Simulation summary

GW (G0W0 from LDA) run on InAlPAs (space group Pmm2) finished: calculated minimum direct energy gap = 1.257 eV
rSCAN run on YAlO3 (yttrium aluminum oxide) (space group R-3c), (0001) biaxial strain, ε = -1% finished: calculated minimum direct energy gap = 5.756 eV
HSE06 run on SnHfO3 (tin hafnium oxide) (space group R-3), (0001) biaxial strain, ε = +1.5% finished: calculated minimum direct energy gap = 4.158 eV
GW (G0W0 from PBEsol) run on Ti4CoIr3Sb4 (titanium cobalt iridium antimonide) (space group P-43m) finished: calculated minimum direct energy gap = 1.301 eV